r2SCAN+rVV10 run on initially bare β-Si3N4(10-10), after adsorbing 3.0 HF per nm², 1.32 nm² cell (remark: a rebuilt layer, which a real surface needn't reach; from a provisional projection) finished: mean H-N ICOHP (added H bonded to 1 N) = -8.61 eV, mean H-N bond order ICOBI (added H bonded to 1 N) = 0.82
DFT-r2SCAN run on Ti/Ru(0001) (hcp Ru) at 7.9 Ti atoms/nm² after random deposition and annealing, average of 2 samples, 101 Å² surface supercell (remark: the added atoms have clustered; the samples are probably one ordered structure) finished: mean Ru-Ti bond length between added atoms and the substrate = 2.63 Å
B3LYP-D4/C-PCM with no outer waters run on [Cu(C2H2N3)2]⁻ in aqueous solution, linear, singlet, ligand bound by 2 ring N; ligand, in any protonation state: 1,2,4-triazole finished: zero-point energy = 256.4 kJ/mol, coordination number of Cu = 2
HSE06 on r2SCAN+rVV10 geometries run on 12.5 cat.% Al + 6.25 cat.% Ge co-doped tetragonal Hf0.5Zr0.5O2 (P42/nmc) with compensating O vacancies on 3.12% of O sites, stress-free, Hf13Zr13Al4Ge2O62 SQS supercell, one configuration (remark: not checked against measurements; the tetragonal cell is distorted, and is tetragonal only on average) finished: theoretical band gap (counting any defect levels) = 5.52 eV
rev-vdW-DF2 run on an adlayer of CO on Ni(111), 0.85 nm² cell finished: work function (1.2 per nm²) = 5.69 eV, mean Bader charge per adsorbate (1.2 per nm²) = -0.38 e, work function (4.7 per nm²) = 6.49 eV, mean Bader charge per adsorbate (4.7 per nm²) = -0.35 e, work function (7.1 per nm²) = 6.81 eV, mean Bader charge per adsorbate (7.1 per nm²) = -0.32 e
harmonic transition-state theory on r2SCAN+rVV10//rev-vdW-DF2 run on Co(C2H5)Cl* + H* -> CoCl* + C2H6* on Co (0001) (remark: the same calculation in rev-vdW-DF2 missed its lab check on barriers; the saddle is only one stage's, and another may be higher; DFT didn't follow the whole path) finished: log10 of the forward rate constant in s⁻¹ (200 °C, per site at unit coverages) = 3.3, log10 of the forward rate constant in s⁻¹ (300 °C, per site at unit coverages) = 5.1, log10 of the forward rate constant in s⁻¹ (400 °C, per site at unit coverages) = 6.4, log10 of the backward rate constant in s⁻¹ (300 °C, per site at unit coverages) = 5.9
DFT-PBEsol run on Ge1 Pd1 Ti1 (space group Pnma), r2SCAN-relaxed structure, b < a < c finished: ballistic conductance per area (across the (111) plane) = 0.0633 ×10¹⁵ S/m²
DFT-PBEsol run on 4-atom Sn nucleus on a Mo(110) substrate, best structure from the search, no reaction with the substrate (remark: the same calculation in r2SCAN+rVV10 missed its lab check) finished: binding energy per atom against isolated adatoms (positive if bound) = 0.14 eV, energy to detach one atom as an isolated adatom = 0.17 eV, energy to split into adsorbed clusters of 2 and 2 atoms = 0.12 eV